First-principles data

Formula & Space group & System & Theory & Result \\
\hline
KBaPt$_4$ & #216 & (111) surface plane & r2SCAN+rVV10 & surface energy γ 1.21 J m⁻² \\
Ce$_3$In & #221 & - & PBE & density ρ 7.84 g/cm³; formation energy with respect to competing phases -31 meV per atom; E$_{coh}$ 4.06 eV atom⁻¹; density of states at the Fermi level 2.93 per eV per atom \\
GaAs doped to 10^17.5 cm⁻³ with beryllium and grown at 750 °C with the anion chemical potential a fraction 0.8 of the way from the anion-poor to the anion-rich limit & - & - & HSE (33% exact exchange) with PBEsol spin-orbit shift & acceptor level above the valence band maximum 0.0205 eV \\
ZrGa$_3$ & #139 & (101) surface plane, alternate slab termination & r2SCAN & surface energy γ 1.41 J m⁻² \\